Simulation summary

TlHCl [#139] by MN15-L => harmonic average of the effective mass of holes over crystal directions 1.188 m_e
KHI2 [#140] by EV93 (remark: doubtful) => harmonic average of the effective mass of holes over crystal directions 0.903 m_e
CsRbSr2P2 [P4mm] by r2SCAN => harmonic average of the effective mass of holes over crystal directions 0.796 m_e
CsAlTe2 [#5] by r2SCAN (remark: doubtful) => harmonic average of the effective mass of holes over crystal directions 1.501 m_e, Voigt–Reuss–Hill shear modulus 3.26 GPa, isotropic Young's modulus in the Voigt–Reuss–Hill (VRH) scheme 8.30 GPa, Poisson's ratio from the Hill-averaged bulk and shear moduli 0.272, longitudinal sound velocity v_l (polycrystalline) 1.673 km s⁻¹
In2Ga4AlN7 [#44] by PBEsol => harmonic average of the effective mass of holes over crystal directions 0.381 m_e, Voigt–Reuss–Hill shear modulus 85.17 GPa, isotropic Young's modulus in the Voigt–Reuss–Hill (VRH) scheme 219.4 GPa, Poisson's ratio from the Hill-averaged bulk and shear moduli 0.288, hardness (Vickers, empirical estimate) 12.86 GPa
ZnCd5Se2Te4 [#156] by PBEsol (remark: doubtful: the gap is so narrow that the bands may be inverted) => harmonic average of the effective mass of holes over crystal directions 0.141 m_e
ordered NaMgAs0.5Sb0.5 [#99] by N12 => harmonic average of the effective mass of holes over crystal directions 0.398 m_e, Voigt–Reuss–Hill shear modulus 20.47 GPa, isotropic Young's modulus in the Voigt–Reuss–Hill (VRH) scheme 50.80 GPa, elastic stiffness constant C11 75.49 GPa, elastic stiffness constant C12 9.24 GPa
KTlPb2Br6 [R3] by rev-vdW-DF2 => harmonic average of the effective mass of holes over crystal directions 0.600 m_e, Voigt–Reuss–Hill shear modulus 3.35 GPa, isotropic Young's modulus in the Voigt–Reuss–Hill (VRH) scheme 9.44 GPa, elastic stiffness constant C11 29.01 GPa, elastic stiffness constant C12 21.19 GPa